Calculated properties

Pb2ZrTiO6 (space group R3m), vanadium (V, which isn't a vacancy) on Zr's site / r2SCAN / Bader charge on V for defect charge state q = +1: 2.31 e / Bader charge on V for defect charge state q = 0: 2.14 e / Bader charge on V for defect charge state q = -1: 1.93 e / Bader charge on V for defect charge state q = -2: 1.67 e
3C-SiC, vanadium on the C site / r2SCAN / Bader charge on V for defect charge state q = +3: 0.95 e / Bader charge on V for defect charge state q = +2: 0.84 e / Bader charge on V for defect charge state q = +1: 0.76 e / Bader charge on V for defect charge state q = 0: 0.59 e